Computed values

## amorphous InGaZnO4, O atom (bonded to 1 In, 1 Ga and 2 Zn; 2.72 Å from the defect) at an O vacancy (charge 0; the missing O was bonded to 1 In and 3 Zn; nearest metals In at 1.6 Å, Zn at 1.8 Å, Zn at 2.2 Å, Zn at 2.6 Å and In at 3.2 Å)
HSE06 on r2SCAN geometries results
remark: such values missed their lab check; a learned potential made the glass
quadrupole coupling C_Q of ¹⁷O: 1.95 MHz